Simulation summary

At the MACE-MPA-0+D3(BJ) (machine-learned potential) level, SiP2O6F2 (P-3, no. 147) ((0001)-plane biaxial strain: +1.5%) shows an energy relative to the unstrained cell of 2.159 meV/atom and a mean in-plane stress, positive in tension of 1.861 GPa. At the r2SCAN+D3(BJ)-ATM level, C14H4S12 (P-1, no. 2) ((010)-plane biaxial strain: -1.2%) shows an energy relative to the unstrained cell of 0.498 meV/atom and a mean in-plane stress, positive in tension of -0.272 GPa. According to PBEsol, Sb4Te3 (R-3m) (+5.4% shear strain between [11-20] and [0001]) has an energy relative to the unstrained cell of 12.15 meV/atom and a shear stress of 2.290 GPa. According to PBEsol, Ta3W2Mo (Cmmm) (-1% biaxial strain in the (100) plane) (remark: doubtful) has an energy relative to the unstrained cell of 3.345 meV/atom. At the PBEsol level, In3Al4AsBi6 (R3m, no. 160) (uniaxial strain ε = +1.6% along [0001]) shows an energy relative to the unstrained cell of 1.703 meV/atom and a uniaxial stress, positive in tension of 1.052 GPa. At the GFN1-xTB (tight binding) level, GaAlPAs (Pmm2) (+2.25% biaxial strain in the (100) plane) shows an energy relative to the unstrained cell of 8.801 meV/atom and a mean in-plane stress, positive in tension of 2.750 GPa. At the MACE-MPA-0 (machine-learned potential) level, Y6AsP4Bi (C2/m, no. 12) (uniaxial strain ε = -0.8% along [001]) shows an energy relative to the unstrained cell of 0.559 meV/atom and a uniaxial stress, positive in tension of -0.911 GPa. At the SCAN level, Co2NiAl (Fm-3m, no. 225) (uniaxial strain ε = +0.8% along [111]) (remark: doubtful) shows an energy relative to the unstrained cell of 0.712 meV/atom and a uniaxial stress, positive in tension of 3.362 GPa. At the EAM (force field) level, TiNi5Cu2 (I4/mmm, no. 139) ((001)-plane biaxial strain: +0.8%) shows an energy relative to the unstrained cell of 0.726 meV/atom and a mean in-plane stress, positive in tension of 1.198 GPa. At the r2SCAN level, ilmenite-type ZnTiO3 ((0001)-plane biaxial strain: +3%) shows an energy relative to the unstrained cell of 23.57 meV/atom and a mean in-plane stress, positive in tension of 12.04 GPa. According to r2SCAN, Hf3Zr3GeSi2 (P-62m, no. 189) ((11-20)-plane biaxial strain: +0.5%) has an energy relative to the unstrained cell of 0.817 meV/atom and a mean in-plane stress, positive in tension of 1.207 GPa. According to PET-MAD-S 1.6 (machine-learned potential), InAu2Sb (P4/mmm, no. 123) (uniaxial strain ε = +1% along [100]) has an energy relative to the unstrained cell of -0.175 meV/atom and a uniaxial stress, positive in tension of -0.194 GPa. At the PET-MAD-S 1.6 (machine-learned potential) level, Cs2LiRhF6 (P-3m1, no. 164) (uniaxial strain ε = +2% along [11-20]) shows an energy relative to the unstrained cell of 0.786 meV/atom and a uniaxial stress, positive in tension of 0.716 GPa. At the MACE-MPA-0 (machine-learned potential) level, VTi2Si3C6 (P3m1) (+2% uniaxial strain along [11-20]) shows an energy relative to the unstrained cell of 2.932 meV/atom and a uniaxial stress, positive in tension of 4.018 GPa. According to PBEsol, NaLa2TaO6 (P21/c, no. 14) ((001)-plane biaxial strain: -0.5%) has an energy relative to the unstrained cell of 0.536 meV/atom and a mean in-plane stress, positive in tension of -1.035 GPa. According to MACE-MPA-0 (machine-learned potential), Au4Ga3Bi3 (P3m1, no. 156) ((0001)-plane biaxial strain: +0.5%) has an energy relative to the unstrained cell of 0.153 meV/atom and a mean in-plane stress, positive in tension of 0.212 GPa.